Computed values

Compound, System, Functional, Remark, Result
reaction Al(CH3)3* → Al(CH3)2* + CH3* on Rh(111) precovered with 1.3 hfac per nm², "1.57 nm² cell, hfac: hexafluoroacetylacetonate", optB88-vdW//rev-vdW-DF2, the same calculation in rev-vdW-DF2 missed its lab check on clean surfaces' barriers; the clean surface's cell may differ in width, "TS energy shift, covered minus clean surface, gas-referenced -0.15 eV"
amorphous In-Zn oxide (In:Zn = 5:1), "Zn atom (bonded to 4 O at 1.91 to 2.09 Å), defect-free, quenched sample 3", r2SCAN with semicore states, such values missed their lab check; a learned potential made the glass, ⁶⁷Zn C_Q -25.9 MHz